{"compound": "Cu(111)–Ir(111) junction of two fcc metals", "system": "lowest-energy of 3 small configurations, bottom to top, 13:12 surface-cell matching, strain up to 1.7%, close-packed rows rotated 16° between crystals, ~50% of atoms randomly swapped between the two interface planes", "method": "r²SCAN", "remark": "the mixing is imposed, and needn't be stable", "σ_Bader(Cu, bottom) [e/nm²]": 4.4, "net sheet charge density of the upper Ir (Bader partitioning) [e/nm²]": -4.4}
{"compound": "fcc Cu(001) / Al-terminated CsCl-type NiAl(001) junction", "system": "written bottom/top, 5:4 surface unit cells matched, mismatch strain up to 0.7%, each crystal twisted by 27° from the previous one (close-packed rows)", "method": "r²SCAN", "remark": "an idealized interface", "σ_Bader(Cu, bottom) [e/nm²]": -6.2, "Bader-partitioned net charge per unit area of the upper NiAl [e/nm²]": 6.2}